Task: estimate the PBEsol result for Sr-substituted m-phase ZrO2 (P21/c) with a Sr cation fraction of 3.12% and a compensating O-vacancy fraction of 1.56% (polar-phase (001) in-plane lattice, ε_∥ = -2%, this phase in its lowest-energy epitaxial orientation, single quasirandom Zr31SrO63 supercell) (remark: not checked against measurements).
Answer: shortest pseudocubic lattice parameter 4.954 Å, intermediate pseudocubic lattice parameter 5.161 Å and maximum pseudocubic lattice parameter 5.381 Å

Q: What does scalar-relativistic Hartree-Fock give for a free pair of neutral hafnium and platinum atoms (lowest-energy electronic solution found, classical scattering integral over the repulsive part of the pair potential, energy as E_CM) (remark: not checked against measurements)?
A: The σ_m at 100 eV is 5.22 Å², the σ_m at 300 eV is 3.54 Å², the σ_m at 1000 eV is 2.15 Å² and the σ_m at 3000 eV is 1.28 Å².

Q: What does rev-vdW-DF2 give for CH3O on Cl-precovered Rh(111) (6.0 Cl/nm²) (A = 1.01 nm²)?
A: The closest O(ads)–Rh(surf) contact is 2.06 Å, the C–H bond distance in the adsorbate is 1.10 Å and the C–O bond distance in the adsorbate is 1.43 Å.

Q: What does HSE06 give for a Sc-on-C substitution (ScC) in 3C-SiC in F-43m, #216 (remark: a charge may not be stable; not checked against measurements)?
A: The max. stable charge state q is 4 e.

Task: estimate the r2SCAN-D4//PBE0-D3(BJ) result for the gas-phase reaction Al(N(CH3)2)2F → AlH(N(CH3)2)F + CH3NCH2 (remark: not checked against measurements).
Answer: enthalpy change for the reaction at 298 K 169.2 kJ mol⁻¹

Task: estimate the RPBE//rev-vdW-DF2 result for CH3CCH on the Si-terminated (111) surface of CoSi2 (remark: the same calculation in rev-vdW-DF2 missed its lab check).
Answer: surface binding energy of the adsorbate, E_b (negative if bound) -1.51 eV and E_f (vs. CH4(g), H2(g)) 3.46 eV

Task: estimate the B3LYP-D4/C-PCM with no outer waters result for aqueous [Si(C9H6NO)(OH)3] (trigonal bipyramidal, singlet, ligand bound by 1 phenolic O and 1 ring N; ligand, in any protonation state: 8-hydroxyquinolinate).
Answer: O-H bond distance (most positive H) 0.969 Å, ZPE correction 460.7 kJ mol⁻¹ and coordination number of silicon 5

Q: What does B2GP-PLYP-D3(BJ)//ωB97X-D3(BJ) give for the gas-phase dissociative ionization e⁻ + Si(iPr)Cl3 → Si(iPr)Cl2⁺ + Cl + 2 e⁻ (remark: not checked against measurements)?
A: The thermochemical threshold at 0 K is 11.80 eV.

Q: What does r²SCAN give for an O atom (bonded to 2 In and 1 Ga; 2.85 Å from the defect) at interstitial H (charge +1; as a hydroxyl; nearest metals In at 2.5 Å, Zn at 2.6 Å, In at 2.8 Å, In at 2.8 Å and Zn at 2.8 Å) in amorphous In-Ga-Zn oxide (In:Ga:Zn = 3:1:1) (remark: not checked against measurements; a learned potential made the glass; includes a lasting rearrangement of the glass; without the cell's charged background, about 0.2 eV higher per unit of positive charge; with the core hole its sign may differ)?
A: The initial-state contribution to the O 1s binding energy shift from the average over O atoms in the defect-free film is 0.09 eV and the initial-state oxygen 1s core-electron binding energy minus that of the same atom without the defect is 0.13 eV.

Q: What does r2SCAN+rVV10 give for the reaction O-[C3H9Si]* + HfCp(OMe)3 → O-Hf(C5H5)(OMe)2* + [C3H9Si]OMe (HfCp(OMe)3 = (cyclopentadienyl)trimethoxohafnium) at a full inhibitor layer of (dimethylamino)trimethylsilane (bound by SiMe3(NMe2) + H* → SiC3H9* + C2H7N; 2.8 per nm²) on a-SiO2 (4.1 OH/nm²) (supercell area of 1.45 nm²) (remark: not checked against measurements; one patch of a glass that a learned potential made; the slab has a lower form)?
A: The apparent activation energy relative to the separated reactants is 0.75 eV, the activation energy from the adsorbed state is 1.49 eV, the E(adsorbed products) − E(separated reactants) is -0.31 eV and the energy of the separated products relative to the separated reactants is -0.04 eV.

Q: What does r²SCAN give for an interstitial Si atom (Si_i) in GaInZnO4 in R3m, #160 (remark: the spin is unsure; a lower state may be missing)?
A: The unpaired electron number in the q = +2 state is 0.0.

Q: What does LDA give for Si-alloyed polar Pca2₁ HfO2 with Si on 3.12% of cation sites (no applied stress, one quasirandom Hf31SiO64 supercell, single-domain homogeneous reversal by way of the T phase (P4_2/nmc)) (remark: not checked against measurements)?
A: The transition-state energy for polarization switching, relative to the initial polar state is 42.2 meV per formula unit, the total energy change on polarization reversal with the dopant configuration frozen is 0.2 meV per formula unit and the c-axis spontaneous polarization, half the polarization change on switching is 52.3 μC/cm².

Task: estimate the r²SCAN result for interstitial Ir in zinc-blende GaAs in F-43m (net spin 1 μB at charge +2 and 2 μB at charge +1) (remark: the spin is unsure).
Answer: configuration coordinate displacement ΔQ for the +2/+1 transition 1.82 amu^½ Å and peak atomic displacement for the +2/+1 charge-state pair 0.07 Å

Task: estimate the r²SCAN result for diffusion of the Si self-interstitial along the coincidence interface of tetragonal MoSi2(110) with β-Si3N4(0001) (surface cell ratio 3:1, misorientation 29.9°, ε1 = 3.1% and ε2 = 2.8% in Si3N4) (remark: this method missed its lab check; an idealized interface; may depend on the cell's width).
Answer: migration barrier E_m, [-111] direction 1.78 eV, migration energy barrier for the in-plane direction perpendicular to [-111] 1.78 eV, lowest activation energy for migration along the boundary minus that in the bulk 1.37 eV and migration barrier in the easiest direction minus the bulk's, plus the segregation energy -4.85 eV

Task: estimate the a mean-field microkinetic model on RPBE//rev-vdW-DF2 (worse than guessing on published processes) result for thermal ALD of Ru on Ru(0001) from Ru(CH3)Cp(CO)2, then CH3CH2OH (doses: 10 Pa for 2 s then 100 Pa for 10 s, with 5 s purges) (remark: this model missed its lab check; the model has no sink for the precursor's carbon, so any that stays limits growth; no growth of Ru, with solid C favoured; that may be false, as this functional puts deposition too far uphill).
Answer: net areal density of Ru atoms added per cycle at 200 °C 0.00 atoms/nm², net areal density of Ru atoms added per cycle at 300 °C 0.00 atoms/nm² and net areal density of Ru atoms added per cycle at 400 °C 0.00 atoms/nm²

Q: What does HSE06 ΔSCF on r2SCAN geometries give for an O atom (neighbours Zn at 2.01 Å (which has 4 O), In at 2.13 Å (5 O), In at 2.15 Å (5 O), Zn at 2.16 Å (4 O); 2.31 Å from the defect) at an O vacancy (charge +2; the missing O was bonded to 2 In, 1 Ga and 1 Zn; nearest metals In at 2.3 Å, In at 2.3 Å, Zn at 2.5 Å, Ga at 2.9 Å and In at 3.3 Å) in amorphous In-Ga-Zn oxide (In:Ga:Zn = 5:1:3) (remark: not checked against measurements; a learned potential made the glass; the structure isn't a minimum in HSE06; includes a lasting rearrangement of the glass; without the cell's charged background, about 0.2 eV higher per unit of positive charge)?
A: The O 1s binding energy relative to the average for oxygen in the defect-free film is 0.13 eV.